Crystal & System & Method & Remark & ΔE$_{ads}$ before reaction (negative if bound) [eV] \\
\hline
Si(110) surface with all other surface sites capped by H & reaction GeH3C4H9(g) → GeH2C4H9* + H* (dissociative adsorption) at two bonded surface atoms (bare Si and bare Si), 1.25 nm² cell & HSE06-D3(BJ)//r²SCAN+rVV10 with a ωB97M-V cluster correction & not checked against measurements & -0.72 \\